First-principles data

* B-Nb2O5 (space group C2/c), Bi substitutional on Nb: r²SCAN (remark: this charge state isn't settled) distance between Bi and its nearest neighbor O in the +2 charge state 2.01 angstrom, displacement of Bi from the lattice site in charge state +2 0.21 angstrom
* the sublimation Na4(C8H6F6NO)4(s) → Na4(C8H6F6NO)4(g) (C8H6F6NO has SMILES C=CCN=C(C=C([O-])C(F)(F)F)C(F)(F)F), molecular crystal, space group P21/c, 4 formula units per primitive cell, an ordered model of a disordered crystal: PBE0-D4//rev-vdW-DF2 (remark: the same calculation in rev-vdW-DF2 missed its lab check on differences between like compounds) sublimation energy at 0 K without ZPE 141.3 kJ mol⁻¹, estimated sublimation enthalpy ΔH_sub at 298 K (static ΔE_sub − 2RT) 136.4 kJ mol⁻¹, dispersion component (D4) of the static energy of sublimation 181.1 kJ mol⁻¹
* gaseous Ta(NEtMe), name: (ethylmethylamido)tantalum: binary-encounter-Bethe (BEB) theory on G0W0 levels//ωB97X-D3(BJ) (remark: not checked against measurements) k_ion (Maxwellian electrons, kBT = 2 eV) 3.1e-15 m³/s, k_ion (Maxwellian electrons, kBT = 3 eV) 1.3e-14 m³/s, k_ion (Maxwellian electrons, kBT = 5 eV) 5.1e-14 m³/s, k_ion (Maxwellian electrons, kBT = 10 eV) 1.8e-13 m³/s
* bixbyite Sc2O3, diffusion of interstitial Pd, path: the lowest for long-range travel, charge 0: GGA-PBEsol (remark: not checked against measurements) E_mig 0.67 eV
* In2O3 with an amorphous structure, O atom (bonded to 4 In; 3.98 Å from the defect) at an O vacancy holding one H (charge +1; as H on metal; the missing O was bonded to 4 In; nearest metals In at 2.3 Å, In at 2.4 Å, In at 2.5 Å, In at 2.5 Å and In at 3.0 Å): r²SCAN (remark: not checked against measurements; a learned potential made the glass; without the cell's charged background, about 0.2 eV higher per unit of positive charge; with the core hole its sign may differ) initial-state O 1s core-level shift (CLS) from the mean O binding energy in the defect-free film 0.72 eV, initial-state O 1s core-level shift (CLS) from the same atom's binding energy in the pristine structure 0.16 eV
* Ti3AlC(001)/monoclinic HfO2(001)/Ti3AlC(001), Ti atom (bonded to 1 C at 2.12 Å, 1 Cl at 2.43 Å, 4 Al at 2.64 to 3.09 Å and 1 Hf at 3.24 Å; bonded to the added Cl; in the electrode's outer plane) at Cl on O's site (2.2 Å into the monoclinic HfO2(001) from the electrode's outer plane) in a stack: r²SCAN ΔSCF (remark: atoms' shifts narrowly missed their lab check; one small model of the interface; the stack's own moments are left out) Ti 2p3/2 core-electron binding energy (CEBE) from the Fermi level, with one-line calibration to experiment 454.17 eV, Ti 2p XPS chemical shift from the mean line of the electrode interior in the defect-free stack 0.00 eV
* INT2 for Si–O bond cleavage in SiF3-OSiH3 (SiO2 cluster model) by aqueous HF2⁻, 6 further explicit waters, etchant at 1 mol/L, associative path; at this point: adduct: ωB97M-V/SMD//B3LYP-D4 Wiberg bond order between the central Si and the leaving O 0.50, IAO net charge q(Si) of the central atom 1.98 e, IAO atomic charge on the departing O atom -0.99 e
* aqueous species Ce(C5HF6O2)(H2O)6²⁺, square antiprismatic, doublet, ligand bound by 2 carbonyl O; ligand, in any protonation state: hexafluoroacetylacetonate: B3LYP-D4/C-PCM with no outer waters shortest bond length from Ce to the ligand's carbonyl O 2.471 Å, longest bond length from Ce to the ligand's carbonyl O 2.478 Å, shortest bond distance between cerium and an aqua ligand 2.561 angstrom, longest Ce–O(H2O) bond 2.590 angstrom
* gaseous SiHMe3, name: trimethylsilane: binary-encounter-Bethe (BEB) theory on G0W0 levels//ωB97X-D3(BJ) (remark: not checked against measurements) electron-impact TICS at 12 eV 0.265 Å², electron-impact TICS at 15 eV 1.60 Å², electron-impact TICS at 20 eV 4.98 Å², electron-impact TICS at 30 eV 9.62 Å², electron-impact TICS at 50 eV 13.0 Å², electron-impact TICS at 70 eV 13.5 Å²
* initially bare amorphous HfO2, then modified (O replaced by 2 F: 0.8 per nm²), recoil ejection of HfF from the surface, kick along the outward normal to the group HfF as a whole with ligands that it shared with its neighbours, which has 5 Hf-O and 1 F-Hf bonds to the surface and whose Hf lies 1.08 Å below the highest atom, 1.19 nm² cell at 0 K: r²SCAN (remark: a learned potential made the glass) average net atomic charge (Bader) per O atom bonded to it before the recoil is applied -1.27 e
* the aqueous cleavage of the Zn-O bond of Zn(OH)(H2O)2-OIn(OH)2(H2O) (a cluster model of an oxide of In, Ga, Zn or Sn, such as IGZO or ITO) by HF2⁻, 3 further explicit waters, etchant at 1 mol/L, an alternative to the lowest path found, a path on which the metal first binds the new group: r²SCAN-D4/SMD//B3LYP-D4 (remark: this method missed its lab check; the metal has fewer neighbors than in many solids, so may react far more easily than its film; the metal may hold too few waters; ωB97M-V's barriers on metals are below measured ones; forms with a further bridge, which can be much lower, were left out) overall free-energy barrier ΔG‡ (25 °C, largest climb from the reactants or any earlier minimum) 36.9 kJ mol⁻¹
* GaAlAs2 (P-4m2) at a substitutional Cd doping level of 1.4×10²¹/cm³ (12.5% of Al positions), periodically doped ordered alloy, neutral impurities, r2SCAN cell parameters from before doping, excluding SOC: r²SCAN (remark: not checked against measurements) εv − εF 0.236 eV, distance of the Fermi level below the bottom of the conduction band 1.563 eV